First-principles data

Ru4Hf3Y (R-3m) by r²SCAN => mean Bader atomic volume of yttrium 13.1 Å^3, mean Bader atomic volume of hafnium 13.3 Å^3, mean Bader atomic volume of ruthenium 21.7 Å^3
Co12Ca2Si7 (P-6) by r²SCAN => mean Bader atomic volume of calcium 11.6 Å^3, mean Bader atomic volume of cobalt 12.5 Å^3, mean Bader atomic volume of silicon 12.4 Å^3
IrLiRb2H6 (P-3m1) by r²SCAN => mean Bader atomic volume of rubidium 29.7 Å^3, mean Bader atomic volume of lithium 3.5 Å^3, mean Bader atomic volume of iridium 20.6 Å^3, mean Bader atomic volume of hydrogen 11.4 Å^3
GaKCs2As2 (Ibam) by r2SCAN+rVV10 => mean Bader atomic volume of cesium 41.5 Å^3, mean Bader atomic volume of potassium 21.0 Å^3, mean Bader atomic volume of gallium 17.0 Å^3, mean Bader atomic volume of arsenic 40.9 Å^3
CsDy(C2O4)(SO4)·H2O (P21/c) by r2SCAN+rVV10 => mean Bader atomic volume of cesium 35.6 Å^3, mean Bader atomic volume of dysprosium 13.0 Å^3, mean Bader atomic volume of hydrogen 1.7 Å^3, mean Bader atomic volume of carbon 4.9 Å^3, mean Bader atomic volume of sulfur 3.4 Å^3, mean Bader atomic volume of oxygen 15.8 Å^3
yttrium oxyfluoride (YOF) (Pnma) by r²SCAN => mean Bader atomic volume of yttrium 12.1 Å^3, mean Bader atomic volume of oxygen 14.9 Å^3, mean Bader atomic volume of fluorine 12.2 Å^3
Ir3Nd5 (P4/ncc) by r²SCAN => mean Bader atomic volume of neodymium 21.7 Å^3, mean Bader atomic volume of iridium 32.7 Å^3
CaAg2Sb2 (Cmcm) by r²SCAN => mean Bader atomic volume of calcium 14.8 Å^3, mean Bader atomic volume of silver 19.6 Å^3, mean Bader atomic volume of antimony 33.9 Å^3
Fr6H5F (C2/m) by r2SCAN+rVV10 => mean Bader atomic volume of francium 45.1 Å^3, mean Bader atomic volume of hydrogen 18.6 Å^3, mean Bader atomic volume of fluorine 18.2 Å^3
CsNaFe2Br8 (P-1) by r2SCAN+U+rVV10 => mean Bader atomic volume of cesium 40.1 Å^3, mean Bader atomic volume of sodium 9.6 Å^3, mean Bader atomic volume of iron 12.4 Å^3, mean Bader atomic volume of bromine 40.6 Å^3
GaMnFe2 (F-43m) by r²SCAN => mean Bader atomic volume of iron 12.4 Å^3, mean Bader atomic volume of manganese 11.6 Å^3, mean Bader atomic volume of gallium 13.7 Å^3
CuSb6O16S2 (P-1) by r2SCAN+rVV10 => mean Bader atomic volume of copper 12.0 Å^3, mean Bader atomic volume of antimony 19.0 Å^3, mean Bader atomic volume of oxygen 14.4 Å^3, mean Bader atomic volume of sulfur 3.6 Å^3
HfGaLiBr6 (P-31c) by r2SCAN+rVV10 => mean Bader atomic volume of lithium 3.8 Å^3, mean Bader atomic volume of gallium 23.3 Å^3, mean Bader atomic volume of hafnium 12.6 Å^3, mean Bader atomic volume of bromine 37.3 Å^3
GaTa5Ge2 (I4/mcm) by r²SCAN => mean Bader atomic volume of tantalum 15.9 Å^3, mean Bader atomic volume of gallium 15.7 Å^3, mean Bader atomic volume of germanium 18.4 Å^3
Pu3RbF10 (C2/m) by r2SCAN+U => mean Bader atomic volume of rubidium 25.6 Å^3, mean Bader atomic volume of plutonium 17.6 Å^3, mean Bader atomic volume of fluorine 14.4 Å^3
La2AgKBr8 (P2/m) by r2SCAN+rVV10 => mean Bader atomic volume of potassium 21.3 Å^3, mean Bader atomic volume of silver 20.8 Å^3, mean Bader atomic volume of lanthanum 22.1 Å^3, mean Bader atomic volume of bromine 41.4 Å^3
GdFeO3 (Pnma) by r2SCAN+U => mean Bader atomic volume of gadolinium 13.9 Å^3, mean Bader atomic volume of iron 7.3 Å^3, mean Bader atomic volume of oxygen 12.1 Å^3
ULuF6 (Fm-3m) by r2SCAN+U => mean Bader atomic volume of lutetium 12.0 Å^3, mean Bader atomic volume of uranium 21.1 Å^3, mean Bader atomic volume of fluorine 18.3 Å^3
K2CeO3 (C2/m) by r²SCAN => mean Bader atomic volume of potassium 19.3 Å^3, mean Bader atomic volume of cerium 16.4 Å^3, mean Bader atomic volume of oxygen 16.7 Å^3
CaN2Br2 (C2/m) by r2SCAN+rVV10 => mean Bader atomic volume of calcium 13.7 Å^3, mean Bader atomic volume of nitrogen 19.6 Å^3, mean Bader atomic volume of bromine 41.5 Å^3
CrFeYO5 (P21/c) by r2SCAN+U => mean Bader atomic volume of yttrium 12.2 Å^3, mean Bader atomic volume of iron 8.6 Å^3, mean Bader atomic volume of chromium 6.6 Å^3, mean Bader atomic volume of oxygen 12.4 Å^3
Y3Se4 (C2/m) by r2SCAN+rVV10 => mean Bader atomic volume of yttrium 15.4 Å^3, mean Bader atomic volume of selenium 35.4 Å^3
YGa6Al (P4/mmm) by r²SCAN => mean Bader atomic volume of yttrium 15.7 Å^3, mean Bader atomic volume of gallium 19.7 Å^3, mean Bader atomic volume of aluminum 13.2 Å^3
WNi2ZnO6 (R3) by r2SCAN+U => mean Bader atomic volume of zinc 9.5 Å^3, mean Bader atomic volume of nickel 8.8 Å^3, mean Bader atomic volume of tungsten 8.7 Å^3, mean Bader atomic volume of oxygen 11.6 Å^3
VCr3GaSe8 (R3m) by r²SCAN => mean Bader atomic volume of gallium 15.2 Å^3, mean Bader atomic volume of chromium 10.6 Å^3, mean Bader atomic volume of vanadium 10.3 Å^3, mean Bader atomic volume of selenium 27.8 Å^3
C8H7NO3 (Pc) by r2SCAN+rVV10 => mean Bader atomic volume of carbon 9.0 Å^3, mean Bader atomic volume of hydrogen 4.9 Å^3, mean Bader atomic volume of oxygen 16.8 Å^3, mean Bader atomic volume of nitrogen 13.3 Å^3
PaY3K4S8 (R-3m) by r2SCAN+rVV10 => mean Bader atomic volume of potassium 20.5 Å^3, mean Bader atomic volume of yttrium 14.8 Å^3, mean Bader atomic volume of protactinium 21.0 Å^3, mean Bader atomic volume of sulfur 32.8 Å^3
UNp2F11 (Ibam) by r2SCAN+U => mean Bader atomic volume of uranium 15.9 Å^3, mean Bader atomic volume of neptunium 17.5 Å^3, mean Bader atomic volume of fluorine 15.8 Å^3
Rh5IrZn4 (P4/mmm) by r²SCAN => mean Bader atomic volume of rhodium 15.4 Å^3, mean Bader atomic volume of iridium 15.7 Å^3, mean Bader atomic volume of zinc 10.3 Å^3
tin monophosphide (SnP) (P4/mmm) by r²SCAN => mean Bader atomic volume of tin 23.1 Å^3, mean Bader atomic volume of phosphorus 22.9 Å^3
Zn2PtIr (P4/mmm) by r²SCAN => mean Bader atomic volume of iridium 17.7 Å^3, mean Bader atomic volume of platinum 18.1 Å^3, mean Bader atomic volume of zinc 9.7 Å^3
Ni4SbAs (Imma) by r²SCAN => mean Bader atomic volume of nickel 11.8 Å^3, mean Bader atomic volume of antimony 19.2 Å^3, mean Bader atomic volume of arsenic 15.4 Å^3